Calculated properties

## O-deficient, Mn-doped monoclinic HfO₂ (P21/c), 9.38% of cation sites holding Mn and 4.69% of O sites empty for charge neutrality, 0 GPa, Hf₂₉Mn₃O₆₁ quasirandom supercell, single configuration
r²SCAN+rVV10 results
effective coordination number of Mn: 5.7
mean bond length of Mn: 2.157 Å
effective coordination number of Hf: 6.5
mean bond length of Hf: 2.116 Å
effective coordination number of O: 3.4
mean bond length of O: 2.120 Å